[transition-state theory on rev-vdW-DF2//r2SCAN+rVV10] amorphous HfO2 with 6.7 OH per nm², reaction O-H* + Y(MeCp)3 → O-Y(MeCp)2* + MeCpH (Y(MeCp)3 = tris(methylcyclopentadienyl)yttrium), 1.19 nm² cell, gas at 10 Pa (remark: this method missed its lab check on sticking probabilities; a lower path may exist; crowded by its periodic images; one patch of a glass that a learned potential made): log₁₀ of the net reaction rate per surface site (s⁻¹) at 150 °C, side reactions ignored = 4.2, log₁₀ of the net reaction rate per surface site (s⁻¹) at 250 °C, side reactions ignored = 4.1, log₁₀ of the net reaction rate per surface site (s⁻¹) at 350 °C, side reactions ignored = 3.7, log₁₀ of the net reaction rate per surface site (s⁻¹) at 450 °C, side reactions ignored = 2.9